{"compound": "Cu₃BiS₄", "space_group": "Pmn2₁", "system": "Bi-site Sn, 1 in 4", "method": "r²SCAN", "D(E) averaged from about 0.4 eV below to about 0.4 eV above EF [states/eV per atom]": 0.593}
{"compound": "Ca₂Pd₇GaP₃", "space_group": "I-4m2", "system": "neutral antisite Pd on the P sublattice (4-fold site), 26-atom cell", "method": "r²SCAN", "D(E) averaged from about 0.4 eV below to about 0.4 eV above EF [states/eV per atom]": 0.401}
{"compound": "Ru₅CuAl₆", "space_group": "C2/m", "system": "Al-site Pb (next to 6 Al, 2 Cu and 6 Ru), 1 in 12", "method": "HSE", "D(E) averaged from about 0.4 eV below to about 0.4 eV above EF [states/eV per atom]": 0.263}
{"compound": "La₃AlO", "space_group": "Pm-3m", "system": "neutral antisite Al on the La sublattice, 40-atom cell", "method": "GGA-PBEsol", "D(E) averaged from about 0.4 eV below to about 0.4 eV above EF [states/eV per atom]": 0.706}